Task: estimate the mBEEF result for ditantalum silicide (space group P3̄m1, No. 164).
Answer: electronic density of states near the Fermi level (within about 0.2 eV) 0.408 states/eV per atom and Fermi-surface average of vF 5.341 10⁵ m/s

Q: What does rev-vdW-DF2 give for Ga₅Si (space group P6̄2m, No. 189)?
A: The electronic density of states near the Fermi level (within about 0.2 eV) is 0.428 states/eV per atom.

Task: estimate the PBEsol+SOC result for WHfNbO6 (space group P312).
Answer: electronic density of states near the Fermi level (within about 0.2 eV) 0.754 states/eV per atom

Q: What does vdW-DF2 give for B19 MoIr (space group Pmma) (-2% biaxial strain in the (001) plane)?
A: The electronic density of states near the Fermi level (within about 0.2 eV) is 0.807 states/eV per atom, the Fermi-surface average of vF is 4.957 10⁵ m/s, the ΔE vs. the undeformed cell is 23.89 meV/atom and the mean biaxial stress (tension positive) is -12.03 GPa.